{"compound": "V2N", "space_group": "P-31m", "system": "interstitial Pd", "method": "PBEsol on r2SCAN geometries", "remark": "not checked against measurements", "solution energy (against bulk Pd) [eV]": 5.19}